Calculations on Lu at the Bi position in anti-ThCr2Si2-type La2BiO2 (1 out of 5) with vdW-DF (remark: doubtful: a missing or small moment may come from starting with too little spin, or none) yield a density of states within about 0.4 eV of the Fermi energy of 0.217 states/eV per atom.